{"formula": "BiSbN2F2", "sg": "C2/c", "case": "isolated sheet, thickness 1 layer", "xc": "B3LYP", "ionization potential [eV]": 7.31}
{"formula": "(110) chalcopyrite CdSnAs2 surface", "case": "6.5 Å thick", "xc": "PBEsol", "ionization potential [eV]": 4.98}
{"formula": "(110) NaCl-type NaBr surface", "case": "12.5 Å thick", "xc": "PBEsol", "ionization potential [eV]": 5.98}
{"formula": "(100) polar orthorhombic ZrO2 surface", "case": "5.3 Å thick", "xc": "PBE", "ionization potential [eV]": 7.33}